First-principles data

a (100)-cut slab of B1-MgO (Fm-3m) with 8 cationic layers and vacuum on both sides (2×2 supercell, 2 NH₃ adsorbed on each surface per 35 Å² cell) was studied in r2SCAN+rVV10 (remark: not checked against measurements), where its surface stress σs parallel to the 5.92 Å side of the cell (+ tensile, − compressive) equals 2.49 N/m, its surface stress f⊥ (perpendicular to the 5.92 Å cell edge, positive for tension) equals 2.49 N/m and its absolute shear surface stress along the 5.92 Å lattice vector equals 0.00 N/m.